First-principles data

a regular Al-O bond near the interface of Al2SiO5 on GaN(0001), 1.4 Å into the amorphous Al2SiO5 from interface 1, the Ga face, (0001), of GaN against Al2SiO5, total charge 0, reaction: among the atoms of Al-O + HF, a step that breaks O-H, O-Al, O-Al, Al-F, Al-O and Al-F and forms O-H, Al-O, Al-F and Al-O; r²SCAN+rVV10 (remark: one path at one site in one model; a more direct path may be much lower; an end point may not be fully relaxed; more than one step, with one saddle converged; the path dips below its end; not checked against measurements); backward barrier: 0.67 eV
tetragonal SrTiO3 (I4/mcm), silver dopant on a titanium site (Ag(Ti)), charge -1, spin 1, about C1 symmetry, nucleus: Ti with 6 O at 1.84 to 2.06 Å, 3.9 Å from the atom with the most spin, mean of 3 alike; HSE06 (remark: hardly checked against measurements for such a metal; some of the distortion may be the host's own); A_iso(⁴⁷Ti): -5.62 MHz; A_dip(⁴⁷Ti) (A∥ = A_iso + 2A_dip): -0.96 MHz
amorphous oxide of In and Zn in the atomic ratio 1:1, Zn atom (bonded to 4 O; 2.95 Å from the defect) at an O vacancy holding two H (charge +2; as one H on metal and a hydroxyl; the missing O was bonded to 3 In; nearest metals In at 1.9 Å, In at 2.3 Å, In at 2.7 Å, Zn at 3.3 Å and Zn at 3.4 Å); HSE06 on r²SCAN geometries (remark: such values missed their lab check; a learned potential made the glass; includes a lasting rearrangement of the glass); ⁶⁷Zn quadrupole coupling constant (C_Q): 49.9 MHz
CH3OH(a) → CH2OH(a) + H(a) on the Al-terminated (100) face of NiAl; rev-vdW-DF2; TS C···H distance (bond cleavage): 1.47 angstrom; TS imaginary mode frequency with a frozen slab (absolute value): 1301 1/cm; transition-state net Bader charge of the adsorbate: -0.88 e; E_ZPE(TS) − E_ZPE(IS): -0.20 eV
dangling bond of N3≡Ga• type near the SiO2 interface with both polar faces of Al0.25Ga0.75N, 0.6 Å into the Al0.25Ga0.75N from interface 1, the metal face, (0001), of Al0.25Ga0.75N against SiO2, total charge 0, reaction: among the atoms of Ga-H + NH3, a step that breaks Ga-H, Ga-O and N-H and forms Al-N, Al-H, Ga-O and H-H; HISS (remark: one path at one site in one model; a more direct path may be much lower; the H2 is bound to the site; not checked against measurements); relative energy of the transition structure (zero: neutral passivated defect alone + gaseous NH3): 0.23 eV
the aqueous cleavage of the Si-O bond of Si(OH)2F-OSiH3 (a cluster model of SiO2) by F⁻, 4 further explicit waters, etchant at 1 mol/L, associative path; ωB97M-V/SMD//B3LYP-D4 (remark: this method missed its lab check); Δ‡G at 25 °C (greatest increase from the reactants or any preceding local minimum): 62.1 kJ/mol; log10 of the reaction rate per bond in 1/s from the Eyring equation at 25 °C with 1 M etchant: 1.9; log10 of the dilute-limit bimolecular TST rate constant per bond in M⁻¹ s⁻¹ at 25 °C: 2.6
gallium phosphide GaP (F-43m), (111) face, 18.9 Å thick slab with Ga- and P-terminated faces, cleaved between planes 2.36 Å apart, relaxed in a (1×1) surface cell; r2SCAN (remark: may depend on the slab's thickness); vacuum work function (on the side cut with Ga outermost): 4.01 eV; vacuum work function (on the side cut with P outermost): 5.48 eV
aqueous cleavage of the Si-O bond of Si(SiH3)3-OH (a cluster model of silicon) by acid hydrolysis with H3O⁺, with 3 extra explicit water molecules and 1 M etchant, via a direct route with no adduct, other than the lowest route identified; LC-ωPBE-D3(BJ)/SMD//B3LYP-D4 (remark: this method missed its lab check; probably too high, as the hydronium must stay beside the bond); Δ‡G at 25 °C (greatest increase from the reactants or any preceding local minimum): 74.5 kJ/mol
(0001)-oriented α-Al2O3 with a hydroxylated surface (15.3 bridging OH sites/nm²), band of the rock of CH3 bonded to Si (the 2nd highest in wavenumber of 3 such; 2 modes per cell) at the reacting site before the step O-SiMe3* + Al2Me6 → O-Al2Me5* + SiMe4 (earlier: SiMe3(NMe2) binds at O-H and loses NMe2 as HNMe2), 1.4 nm² surface cell; rev-vdW-DF2 (remark: not checked against measurements); IR intensity per cell with the field normal to the surface: 2.8 km/mol
Si2CN4 (Aea2), hydrogen dopant on a nitrogen site (H(N)), Wyckoff 8b site, 1-fold coordinated by C, mean neighbour distance 1.21 Å; r²SCAN with HSE06 band edges (remark: an unsure finite-size correction; the carriers may be the host's own; a charge may not be stable; the host's gap may be too narrow); (2−/3−) thermodynamic transition level above the valence band edge: 5.40 eV; (2−/3−) thermodynamic transition level below the conduction band edge: 0.37 eV
amorphous In-Ga-Zn-O (In:Ga:Zn = 1:2:1), O atom (bonded to 1 In and 2 Ga; to 2 In and 2 Ga without the defect; 3.30 Å from the defect) at an O vacancy (charge 0; the missing O was bonded to 1 In and 2 Ga; nearest metals Ga at 1.4 Å, Ga at 1.5 Å, In at 3.3 Å, In at 3.4 Å and Ga at 3.5 Å); HSE06 on r²SCAN geometries (remark: such values missed their lab check; a learned potential made the glass; includes a lasting rearrangement of the glass); ¹⁷O C_Q: 5.26 MHz
cadmium selenide CdSe (P63mc), hexagonal wurtzite, tensile loading parallel to [0001], cell otherwise free to deform; r2SCAN; transverse strain ε⊥ orthogonal to [2-1-10] and the load under an applied tensile strain of 1%: -0.3 %; transverse strain ε⊥ orthogonal to [2-1-10] and the load under an applied tensile strain of 2.5%: -0.8 %; transverse strain ε⊥ orthogonal to [2-1-10] and the load under an applied tensile strain of 5%: -1.5 %; transverse strain ε⊥ orthogonal to [2-1-10] and the load under an applied tensile strain of 7.5%: -2.2 %; transverse strain ε⊥ orthogonal to [2-1-10] and the load under an applied tensile strain of 10%: -2.7 %; transverse strain ε⊥ orthogonal to [2-1-10] and the load under an applied tensile strain of 12.5%: -3.2 %
amorphous Ga2O3, Ga atom (bonded to 4 O; 3.53 Å from the defect) at an O vacancy (charge +2; the missing O was bonded to 3 Ga; nearest metals Ga at 1.6 Å, Ga at 2.1 Å, Ga at 2.2 Å, Ga at 3.1 Å and Ga at 3.3 Å); r2SCAN (remark: such values missed their lab check; a learned potential made the glass; includes a lasting rearrangement of the glass); nuclear quadrupole coupling constant C_Q of ⁷¹Ga: -7.7 MHz; quadrupolar asymmetry parameter ηQ: 0.59
O-deficient, Nd-doped monoclinic HfO2 (P21/c), 6.25% of cation sites holding Nd and 1.56% of O sites empty for charge neutrality, epitaxially strained to the (001) plane of the polar phase at 0% biaxial strain, in its own lowest-energy orientation, single Hf30Nd2O63 SQS; r²SCAN+rVV10; Z*(Nd), mean: 4.13 e; Z*(Hf), mean: 5.11 e; Z*(O), mean: -2.57 e
aqueous conversion of [TaOF2(OH)2(H2O)]⁻ (distorted octahedral, singlet) to [TaF2(OH)4]⁻ (octahedral, singlet), H₂O(l) used to balance the equation; LC-ωPBE-D3(BJ)/SMD//B3LYP-D4 with no outer waters (remark: not checked against measurements); standard Gibbs free energy change at 25 °C: -2.5 kJ/mol
hydrogen interstitial defect in a-Ga-Zn-O, Ga/Zn = 5/1, 174-atom supercell, sample 2; DD-PBE0 + transition-state theory with r²SCAN prefactors (remark: a learned potential made the glass; the activation energy is too high, to judge by measurements); log10 of the defect diffusion coefficient in cm²/s for charge state +1 at 100 °C: -13.1; log10 of the defect diffusion coefficient in cm²/s for charge state +1 at 200 °C: -10.8; log10 of the defect diffusion coefficient in cm²/s for charge state +1 at 300 °C: -9.3; log10 of the defect diffusion coefficient in cm²/s for charge state +1 at 400 °C: -8.4
amorphous InGaZnO4 of low density (4.75 g/cm³), In atom (neighbours O at 2.13, 2.15, 2.15, 2.24, 2.29 and 2.50 Å; nearest metal Ga at 3.09 Å; 2.07 Å from the defect) at an O vacancy (charge +1; the missing O was bonded to 1 In, 1 Ga and 2 Zn; nearest metals Ga at 2.0 Å, In at 2.1 Å, Zn at 2.7 Å, Zn at 2.8 Å and In at 3.3 Å); r2SCAN (remark: not checked against measurements; a learned potential made the glass; this method's Ga and In couplings were 30 to 70% too small in two measured radicals; the isotropic part lacks core polarization; this form is never the stable one in HSE06); a_iso(¹¹⁵In): 132 MHz; principal hyperfine parameter Aii of ¹¹⁵In (smallest in magnitude): 131 MHz; second-strongest principal hyperfine coupling to the indium-115 nucleus: 132 MHz; ¹¹⁵In hyperfine interaction along the principal axis of strongest coupling: 135 MHz
zinc oxide ZnO, gold dopant on a zinc site (Au(Zn)), M_tot = 0 μ_B at q = +1, M_tot = 1 μ_B at q = 0; HSE06 + one-dimensional multiphonon theory (remark: a lower electronic state was found; one vibration describes it poorly; other routes probably dominate; such values missed their lab check badly, and real capture can be far faster); direct multiphonon electron capture cross-section at 300 K, charge state +1: 3.1e-15 cm²; direct multiphonon electron capture cross-section at 150 K, charge state +1: 3.1e-15 cm²; direct multiphonon electron capture cross-section at 450 K, charge state +1: 3e-15 cm²; Cn (300 K, direct multiphonon capture, defect charge q = +1 before capture): 7.3e-08 cm³/s; apparent activation energy for thermally activated electron capture, from σn(T) near 300 K, capture at charge +1: 0.00 eV
surface reaction H2O(ads) + Cl(ads) → HCl(ads) + OH(ads) on Rh(211) bearing 5.6 preadsorbed Cl per nm², supercell area of 1.07 nm²; harmonic transition-state theory on optB88-vdW//rev-vdW-DF2 (remark: the same calculation in rev-vdW-DF2 missed its lab check on clean surfaces' barriers); 200 °C forward rate constant per site at unit coverages, log10(k/s⁻¹): -1.8; 300 °C forward rate constant per site at unit coverages, log10(k/s⁻¹): 0.7; 400 °C forward rate constant per site at unit coverages, log10(k/s⁻¹): 2.5; log10 of the reverse rate constant in s⁻¹ at 300 °C, per site at unit coverages: 8.0
bixbyite Dy2O3, carbon dopant on an oxygen site (C(O)), Δμ_C = 0 eV, Δμ_O = 0 eV, relative to the elemental phases; r²SCAN with HSE06 band edges (remark: an unsure finite-size correction; the guest's 4f shell is frozen; not checked against measurements); defect formation energy at the valence band maximum (q = +6): -4.08 eV; defect formation energy at the valence band maximum (q = +5): -2.02 eV
zircon-type HfSiO4, germanium dopant on a hafnium site (Ge(Hf)), M_tot = 1 μ_B at q = -1, M_tot = 0 μ_B at q = -2; r2SCAN (remark: one charge is never the lowest (negative U)); offset ΔQ of the potential energy curve minima for charge states -1 and -2: 3.07 amu^½ Å; ΔR_max between charge states -1 and -2: 0.23 angstrom
surface reaction SiH3Cl* → SiH3* + Cl* over MnP-structured RhSi(011), Si-terminated, axes b < a < c, with a preadsorbed F density of 10.1 per nm², supercell area of 1.58 nm²; optB88-vdW//rev-vdW-DF2 (remark: the same calculation in rev-vdW-DF2 missed its lab check on clean surfaces' barriers; the layer has a lower arrangement that the search missed; the barrier may be too high, as the path starts above the reactants' lowest state; the surface itself rearranges; counts from the reactant's rearranged layer; the top may be too high, as its layer is in a higher form than the reactant's; may include a further rebuilding of the surface; a lower path, on which other bonds change too, may exist; DFT didn't follow the whole path); transition-state energy relative to the gas-phase reactant: 2.77 eV
monoclinic HfO2 (P21/c), tin–lithium defect pair (Sn(Hf)–Li(i)), net spin moment: 1 μB for charge 0, 0 μB for charge -1, metastable defect configuration for charge 0; HISS + one-dimensional multiphonon theory with HSE06 coupling (remark: one charge is never the lowest (negative U); such values missed their lab check badly, and real capture can be far faster); direct multiphonon electron capture cross-section at 300 K, charge state 0: 3e-15 cm²
diamond(100)-(2×1), with one H on each dimer atom, after adsorbing 7.9 O per nm², removal of one surface atom as C(g), 1.01 nm² supercell; RPBE//r²SCAN+rVV10 (remark: not checked against measurements; an upper bound); lowest-energy removal cost among the sites examined, any ligands taken off the surface: 9.10 eV
post-reactive complex for VCl4 + BH3 → VHCl3 + BH2Cl (ligand exchange, gas phase), in the doublet electronic state; ωB97X-D3(BJ); vanadium–chlorine distance for the bond that the reaction cleaves: 2.63 angstrom; Mayer bond order (MBO) of the V–Cl bond cleaved during the reaction: 0.32; boron–hydrogen distance for the bond that the reaction cleaves: 1.28 angstrom; Mayer bond order (MBO) of the B–H bond cleaved during the reaction: 0.63; V–H distance (bond formed in the reaction): 1.83 angstrom; Mayer bond order of the new V–H bond made by the reaction: 0.33
Sn at the coincidence boundary between Mo (110) and Ti (0001), one impurity atom per 1.05 nm², near-coincidence match of 15:14 surface cells, in-plane rotation 0.4°, misfit accommodated by straining the titanium 1.4% and -0.6%; r2SCAN (remark: not checked against measurements; an idealized interface, with no sites tried inside the Ti; the partner has distorted; a lower, rearranged form isn't counted); segregation energy at the most stable site, relative to a substitutional site in bulk Mo (negative = favorable segregation): -0.64 eV
gallium nitride GaN, boron–sulfur defect pair (B(Ga)–S(N)), ground-state configuration in each charge state; HSE06 (remark: not checked against measurements); change in charged-state formation energy at EF = VBM, q = +1, hydrostatic ΔV/V = -1.5%: -5 meV; change in charged-state formation energy at EF = VBM, q = +1, hydrostatic ΔV/V = +1.5%: 3 meV; ΔE_form (-2% biaxial strain, (001) plane, q = +1, EF at VBM): 82 meV; ΔE_form (+2% biaxial strain, (001) plane, q = +1, EF at VBM): 43 meV; change in defect formation energy at -1% strain under uniaxial stress along [100] for charge state +1, most favorable orientation, Fermi level at the VBM: 8 meV; change in defect formation energy at +1% strain under uniaxial stress along [100] for charge state +1, most favorable orientation, Fermi level at the VBM: -1 meV
clean InP(110) slab, band of the rock of CH3 bonded to Si (mixed with the antisymmetric Si-C stretch of CH3 bonded to Si; the 4th highest in wavenumber of 4 such; 2 modes per cell) at the reacting site after the step SiMe3(NMe2) → SiMe3* + NMe2*, 1.5 nm² surface cell; PBEsol (remark: not checked against measurements; the product may have lower forms; rough, from few k-points); IIR per cell (in-plane, x + y): 6.2 km/mol
aluminum nitride AlN (P63mc), struck Al lattice atom, wz structure, 4 N nearest neighbours, 192 atoms at 0 K, kick direction [-0.52 1 -0.48 0.13], angular offset 41° from a neighbour bond, impact parameter 0.4 Å relative to the Al atom 3.1 Å along the path, one simulation with 61.6 eV kinetic energy given to the PKA; PBEsol on r²SCAN geometries (remark: not checked against measurements); stored energy of the relaxed damage: 11.12 eV
interstitial O2 in amorphous InGaZnO_x (In:Ga:Zn = 4:1:1), mean over near-void sites; HISS (remark: a learned potential made the glass; not checked against measurements; it may sooner change its charge at most sites; a lower hop is often missed; one hop doesn't show how mobile it is; the sites that gave a value needn't be typical); lowest single-hop migration barrier of O2 in charge state 0: 1.69 eV
gaseous BF3(SMe2), name: (dimethyl sulfide)trifluoroboron; G0W0@ωB97X-D3(BJ)//ωB97X-D3(BJ) (remark: not checked against measurements); negative of the energy of occupied level 14 relative to vacuum, counted from the highest, degenerate levels grouped: 21.1 eV; negative of the energy of occupied level 15 relative to vacuum, counted from the highest, degenerate levels grouped: 24.0 eV; negative of the energy of occupied level 16 relative to vacuum, counted from the highest, degenerate levels grouped: 26.3 eV; negative of the energy of occupied level 17 relative to vacuum, counted from the highest, degenerate levels grouped: 36.5 eV; negative of the energy of occupied level 18 relative to vacuum, counted from the highest, degenerate levels grouped: 37.6 eV
Sc,Cl-codoped polar orthorhombic Hf0.5Zr0.5O2 (Pca2₁) with Sc on 6.25% of cation sites and Cl on 3.12% of anion sites, σ = 0, Hf15Zr15Sc2O62Cl2 SQS (one configuration), homogeneous P reversal through P4_2/nmc; LDA (remark: the same calculation in r2SCAN+rVV10 missed its lab check; the tetragonal structure is distorted; real films switch at far lower fields); ideal coercive field from the steepest point of the switching energy profile, forward: 19.5 MV/cm; backward intrinsic coercive field (maximum-slope estimate from the switching path): 16.1 MV/cm